First-principles data

NaAsSeS [Pm, monoclinic] / r²SCAN+rVV10 / average volume per atom: 23.4 Å3/atom